{"compound": "CGe2", "space_group": "#141", "method": "DFT-PBEsol", "cell volume per atom [Å³ per atom]": 15.1}